* monoclinic ordered Zr0.5Ti0.5NbN (Pm), at the lattice parameters of ZrTiMo2N2: r2SCAN electron-phonon coupling strength λ 0.279, electronic mean free path ℓ at 300 K 7.577 nm
* tetragonal Ba2Ca4HfO8 (I4/mmm): AM05 cell volume per atom 16.8 Å³ per atom
* monoclinic CsHSe (P21/m): r2SCAN cell volume per atom 34.3 Å³ per atom
* triclinic RbCdYBr5Cl (P1): LDA (remark: doubtful: it includes the strain energy of another functional's geometry) ΔE_mix vs. P312 RbCdYBr6 and P312 RbCdYCl6 -0.995 meV/atom
* monoclinic ordered Si0.5Ge0.125Sn0.375 (P2), uniaxial ε_[001] = +2.4%, ε⊥ = 0: AM05 density of electronic states g(E) within roughly 0.2 eV on either side of the Fermi level 0.040 states/eV per atom, strain energy Es 4.559 meV/atom, uniaxial stress σ (positive in tension) 2.372 GPa
* trigonal Ga2BAs3 (P3m1): r2SCAN density 5.266 g/cm3, mean nearest-neighbour (NN) spacing 2.262 Å, a 3.809 Å, cell parameter along the c axis 9.412 Å, B-site bond length averaged over the 4 nearest neighbours 2.236 Å
* ilmenite-type ZnTiO3 (R-3), +0.75% uniaxial strain along [0001]: HSE06 calculated bandgap energy 4.77 eV [expt.: unstrained ZnTiO3 (R-3): band gap 3.06 eV]
* tetragonal PtCu2In (P4/mmm): PBEsol (remark: without LO-TO splitting) ω_max(Γ) 214 cm^-1
* orthorhombic TaNbCo (Fmmm): r2SCAN a 4.987 Å, unit cell dimension b 8.476 Å, cell parameter along the c axis 8.717 Å, density 12.00 g/cm3, mean nearest-neighbour (NN) spacing 2.565 Å
* tetragonal ordered Cs1.5Rb0.5Te (P-4m2), biaxially strained by +0.75% in the (001) plane: HSE06 calculated bandgap energy 2.50 eV
* cubic Ti2NbGa (Fm-3m): rMS-RPBEl density of electronic states g(E) within roughly 0.2 eV on either side of the Fermi level 0.791 states/eV per atom, avg. Fermi velocity vF 3.905 10⁵ m/s
* hexagonal NaCdP (P-6m2): v2-sregTM (remark: doubtful: the gap is so narrow that the bands may be crossed or inverted) calculated Eg (direct) 0.295 eV
* orthorhombic SnSi3CGe3 (Amm2): HSE06 (remark: without LO-TO splitting) ω_max(Γ) 642 cm^-1
* hexagonal Xe (P63/mmc): HSE06+D3 cell volume per atom 72.3 Å³ per atom
* Ti2Ni2Pd (C2/m): r2SCAN (remark: doubtful: it relaxed to a cell whose proportions differ from the given one's by over 8%) compression modulus 165 GPa
* tetragonal ordered LaRuSi0.25Ge0.75 (I4mm): PBEsol E_form -0.72 eV atom⁻¹
* hexagonal MgTi5 (P-6m2), pressurized to 10 GPa: LAK density of electronic states g(E) within roughly 0.2 eV on either side of the Fermi level 0.737 states/eV per atom
* CuPt-ordered Ga0.5Al0.5As, biaxially strained by +1.5% in the (0001) plane: HSE12s calculated Eg (direct) 1.496 eV
* rhombohedral Sr4P2HBr (R-3m): r2SCAN (remark: without LO-TO splitting) ω_max(Γ) 652 cm^-1
* Lu4CS3 (I4/mmm): PET-OMAD-S (machine-learned potential) modulus of rigidity (Hill average) 52.76 GPa, E_VRH 134.6 GPa, elastic modulus C11 238.4 GPa, elastic modulus C12 32.79 GPa, elastic modulus C13 36.89 GPa, elastic modulus C33 212.2 GPa
* tetragonal ScPt2Ag (I4/mmm): PBEsol E_form -0.80 eV atom⁻¹
* monoclinic Cd3PBrI2 (Pm), uniaxial ε_[010] = +1.5%, ε⊥ = 0: DSH calculated Eg (direct) 2.917 eV
* La2InFeO6 (R-3): r2SCAN (remark: not the ground state) E_form -2.74 eV atom⁻¹
* tetragonal LuPt3B (P4mm): PET-OMAD-S (machine-learned potential) cell volume per atom 15.3 Å³ per atom
* Ta2TiWC3 (R3m): r2SCAN phonon-limited in-plane resistivity ρab at 300 K 101.3 μΩ cm, phonon-limited electrical resistivity ρc at 300 K 70.94 μΩ cm, electron-phonon coupling strength λ 0.980, electronic mean free path ℓ at 300 K 2.021 nm
* tetragonal VMn2 (I4/mmm): HSE06 density of electronic states g(E) within roughly 0.2 eV on either side of the Fermi level 0.768 states/eV per atom, avg. Fermi velocity vF 3.896 10⁵ m/s
* TaNbV4 (F-43m): rev-vdW-DF2 cell volume per atom 14.9 Å³ per atom
* cubic ScCu5 (F-43m): r2SCAN-L E_form -0.16 eV atom⁻¹
* tetragonal IrCo2Si3 (P4/mmm): LDA (remark: without LO-TO splitting) ω_max(Γ) 437 cm^-1
* rhombohedral Li4BaSb2 (R-3m): r2SCAN+rVV10 E_form -0.92 eV atom⁻¹
* B20 RuGe (P213): PBEsol cell volume per atom 14.1 Å³ per atom
* Sr2SeF2 (I4/mmm): PBEsol E_form -3.16 eV atom⁻¹